Relaxed structures from a DFT study of the reaction CCTBA → CO* + C11H10Co2O5* (dissociative adsorption) on bare Ta(110)

They can include metastable forms and reference structures, such as a clean host or a free molecule. Learned potentials proposed many of the starting structures, and made any amorphous part.

A slab (C12Co2H10O6Ta64), relaxed in r2SCAN+rVV10 with the first 32 atoms held:
94
Lattice="11.4097 0 0 -3.8032 10.7572 0 0 0 30" pbc="T T F"
Ta 0.951 1.345 6
Ta 3.803 1.345 6
Ta 6.656 1.345 6
Ta 9.508 1.345 6
Ta 0 4.034 6
Ta 2.852 4.034 6
Ta 5.705 4.034 6
Ta 8.557 4.034 6
Ta -0.951 6.723 6
Ta 1.902 6.723 6
Ta 4.754 6.723 6
Ta 7.606 6.723 6
Ta -1.902 9.412 6
Ta 0.951 9.412 6
Ta 3.803 9.412 6
Ta 6.656 9.412 6
Ta 0 0 8.329
Ta 2.852 0 8.329
Ta 5.705 0 8.329
Ta 8.557 0 8.329
Ta -0.951 2.689 8.329
Ta 1.902 2.689 8.329
Ta 4.754 2.689 8.329
Ta 7.606 2.689 8.329
Ta -1.902 5.379 8.329
Ta 0.951 5.379 8.329
Ta 3.803 5.379 8.329
Ta 6.656 5.379 8.329
Ta -2.852 8.068 8.329
Ta 0 8.068 8.329
Ta 2.852 8.068 8.329
Ta 5.705 8.068 8.329
Ta 6.659 1.341 10.62
Ta 9.519 1.324 10.609
Ta 0.95 1.368 10.638
Ta 3.809 1.358 10.634
Ta -0.01 4.039 10.647
Ta 5.711 4.018 10.599
Ta 8.558 4.018 10.614
Ta 7.601 6.725 10.608
Ta -1.924 9.439 10.645
Ta 6.644 9.416 10.628
Ta 2.855 4.078 10.665
Ta -0.963 6.743 10.66
Ta 1.888 6.741 10.667
Ta 4.719 6.705 10.686
Ta 0.926 9.416 10.654
Ta 3.794 9.412 10.659
Ta 6.794 5.262 12.818
Ta -0.001 0.001 12.875
Ta 4.895 2.611 12.883
Ta 7.637 2.642 12.879
Ta -1.876 5.333 12.868
Ta 1.936 10.717 12.872
Ta 8.57 0.041 12.971
Ta 2.899 0.095 12.973
Ta 10.412 2.647 12.953
Ta 1.835 2.776 12.982
Ta 0.887 5.488 13.03
Ta 2.777 8.027 13.013
Ta 8.505 8.014 12.959
Ta -0.078 8.122 13.042
Ta 5.66 8.136 12.992
Ta 3.95 5.303 13.281
C -1.424 9.103 14.163
C 3.44 3.44 14.344
C 0.521 3.701 14.325
C 5.681 6.349 14.342
O 7.032 6.854 14.267
O 3.434 2.032 14.371
O -0.684 4.316 14.38
C 4.287 9.007 14.372
O -2.505 9.855 14.385
O 3.231 9.885 14.358
C 2.642 6.45 14.989
C 1.234 6.523 15.041
Co 4.297 7.27 15.014
Co 2.116 4.487 15.094
H -1.48 7.179 15.586
H 0.517 9.153 15.669
H 3.116 6.871 16.055
H -1.1 5.681 16.442
C -0.93 6.759 16.425
C 0.569 7.061 16.358
C 0.861 8.565 16.518
H 1.933 8.74 16.636
C 2.21 3.748 16.683
H -1.347 7.181 17.342
H 0.356 8.942 17.411
O 2.328 3.139 17.648
C 1.151 6.397 17.623
H 0.819 5.365 17.714
H 2.241 6.424 17.677
H 0.772 6.941 18.491

A slab (C12Co2H10O6Ta64, net moment 1.5 μB), relaxed in r2SCAN+rVV10 with the first 32 atoms held:
94
Lattice="11.4097 0 0 -3.8032 10.7572 0 0 0 30" pbc="T T F"
Ta 0.951 1.345 6
Ta 3.803 1.345 6
Ta 6.656 1.345 6
Ta 9.508 1.345 6
Ta 0 4.034 6
Ta 2.852 4.034 6
Ta 5.705 4.034 6
Ta 8.557 4.034 6
Ta -0.951 6.723 6
Ta 1.902 6.723 6
Ta 4.754 6.723 6
Ta 7.606 6.723 6
Ta -1.902 9.412 6
Ta 0.951 9.412 6
Ta 3.803 9.412 6
Ta 6.656 9.412 6
Ta 0 0 8.329
Ta 2.852 0 8.329
Ta 5.705 0 8.329
Ta 8.557 0 8.329
Ta -0.951 2.689 8.329
Ta 1.902 2.689 8.329
Ta 4.754 2.689 8.329
Ta 7.606 2.689 8.329
Ta -1.902 5.379 8.329
Ta 0.951 5.379 8.329
Ta 3.803 5.379 8.329
Ta 6.656 5.379 8.329
Ta -2.852 8.068 8.329
Ta 0 8.068 8.329
Ta 2.852 8.068 8.329
Ta 5.705 8.068 8.329
Ta 6.661 1.338 10.622
Ta 9.521 1.324 10.604
Ta 0.95 1.368 10.638
Ta 3.81 1.358 10.634
Ta -0.008 4.039 10.644
Ta 5.711 4.019 10.596
Ta 8.557 4.016 10.614
Ta 7.599 6.721 10.612
Ta -1.923 9.44 10.645
Ta 6.643 9.414 10.63
Ta 2.858 4.081 10.668
Ta -0.962 6.745 10.659
Ta 1.892 6.741 10.675
Ta 4.717 6.708 10.681
Ta 0.925 9.413 10.658
Ta 3.792 9.405 10.66
Ta 6.797 5.243 12.831
Ta 0.001 -0.001 12.873
Ta 4.902 2.61 12.875
Ta 7.637 2.644 12.888
Ta 10.413 2.646 12.947
Ta -1.874 5.334 12.858
Ta 1.936 10.714 12.872
Ta 8.569 0.039 12.956
Ta 2.896 0.089 12.97
Ta 1.842 2.778 12.985
Ta 0.875 5.482 13.024
Ta 2.772 8.027 13.042
Ta 8.507 8.014 12.954
Ta -0.074 8.121 13.045
Ta 5.657 8.11 13.001
Ta 3.952 5.317 13.29
C -1.424 9.1 14.164
C 3.451 3.449 14.334
C 0.521 3.698 14.32
C 5.717 6.345 14.333
O 7.067 6.876 14.255
C 4.314 9.036 14.339
O 3.452 2.046 14.379
O -0.684 4.317 14.373
O -2.507 9.854 14.383
O 3.234 9.883 14.363
C 2.666 6.441 15.045
C 1.251 6.533 15.039
Co 2.122 4.501 15.078
Co 4.338 7.285 15.089
H -1.476 7.167 15.551
H 0.524 9.147 15.686
H 3.103 6.754 16.119
H -1.11 5.671 16.417
C -0.939 6.749 16.399
C 0.562 7.049 16.356
C 0.853 8.551 16.534
C 2.228 3.758 16.669
H 1.925 8.721 16.668
H -1.371 7.175 17.308
H 0.34 8.923 17.424
O 2.359 3.146 17.631
C 1.115 6.372 17.628
H 0.786 5.337 17.697
H 2.202 6.405 17.715
H 0.709 6.903 18.491
